When a single gas-phase pair of neutral Ti and Ni atoms (lowest potential curve found, separated-atom asymptote set to zero) is calculated with scalar-relativistic r2SCAN (remark: not checked against measurements), the V(r = 0.5 Å) is 1085.4 eV, the V(r = 0.6 Å) is 550.3 eV and the V(r = 0.7 Å) is 298.0 eV. We ran scalar-relativistic PBE0 on a single gas-phase pair of neutral Te and Ba atoms (lowest potential curve found, separated-atom asymptote set to zero) (remark: not checked against measurements) and found that its V(r = 0.35 Å) is 10302.6 eV, its V(r = 0.4 Å) is 7182.3 eV, its V(r = 0.45 Å) is 5144.8 eV, its V(r = 0.5 Å) is 3773.6 eV, its V(r = 0.6 Å) is 2080.3 eV and its V(r = 0.7 Å) is 1252.7 eV.